Computed values

- polar orthorhombic HfO₂ [Pca2₁, No. 29], defect pair of a substitutional F impurity at the O site and a substitutional Sr impurity at the Hf site, charge 0, spin 1/2, on the O site with 3 Hf at a mean 2.10 Å, about C1 symmetry, nucleus: Sr with 7 O at 2.31 to 3.04 Å and 1 F at 2.44 Å, part of the defect, 2.33 Å from the atom with the most spin: HSE06 hybrid DFT (remark: this charge is never the stable one; the electron may be partly the host's own) f-orbital spin population in the atom's PAW sphere 0.003 electrons
- monoclinic ZrO₂ [P2₁/c, No. 14], defect pair of a substitutional C impurity at the O site and a substitutional Hf impurity at the Zr site, charge -1, spin 1/2, on the O site with 4 Zr at a mean 2.21 Å, about C1 symmetry, nucleus: Zr with 6 O at 2.06 to 2.33 Å and 1 C at 2.19 Å, 2.19 Å from the atom with the most spin: HSE06 hybrid DFT (remark: this charge is never the stable one) f-orbital spin population in the atom's PAW sphere 0.001 electrons